Crystal, Symmetry, Case, Method, Remark, Result
lutetium hafnium oxide Lu2HfO5, "C2/c, no. 15", -, hybrid DFT (HSE06), -, calculated smallest direct gap 6.272 eV
magnesium mercury zinc sulfide MgHgZnS3, "P3m1, no. 156", -, hybrid DFT (HSE06), -, calculated smallest direct gap 1.760 eV
lanthanum iron aluminum germanide LaFeAl4Ge2, "R-3m, no. 166", -, HSE12, -, cell volume per atom 19.3 Å3/atom
Zr2PbGeS6Se2, "Cm, no. 8", at 6 GPa, rVV10, -, cell volume per atom 21.1 Å3/atom
RbK3Br4F4, Amm2, -, hybrid DFT (HSE06), -, me* 1.13 m_0
intermetallic HfPdZn4, "P6/mmm, no. 191", -, DFT (r2SCAN), -, basal-plane resistivity due to electron-phonon scattering at 300 K 20.52 μΩ·cm; phonon resistivity ρph parallel to c at T = 300 K 14.42 μΩ·cm; total EPC strength λ 0.319; electron mean free path λ (300 K) 9.794 nm
tantalum vanadium carbide Ta2VC, "P63/mmc, no. 194", -, hybrid DFT (HSE06), without LO-TO splitting, maximum zone-center phonon frequency (no LO-TO splitting) 684 1/cm
niobium tungsten ruthenium silicide NbWRu6Si4, "I4/mmm, no. 139", "ε_[001] = -1%, uniaxial", HISS, -, density of states within about 0.4 eV of the Fermi energy 0.326 states/eV per atom
intermetallic EuMg2Ag, "Cmcm, no. 63", -, DFT (r2SCAN), -, magnetic moment per atom 1.83 μ_B/atom
Ba2TlSbO6, "I4/m, no. 87", at 8 GPa, HSE12s+SOC, without LO-TO splitting, maximum zone-center phonon frequency (no LO-TO splitting) 819 1/cm
niobium hydride Nb2H, "C222, no. 21", -, DFT (PBEsol), -, Voigt-Reuss-Hill Poisson ratio ν_VRH 0.402; vL (polycrystal) 5.441 km/s; polycrystalline transverse sound velocity 2.204 km/s; θD from elastic constants 318.3 K
intermetallic MgPd2Cu, "Fm-3m, no. 225", -, PET-OMat-S (machine-learned potential), -, formation energy -0.48 eV per atom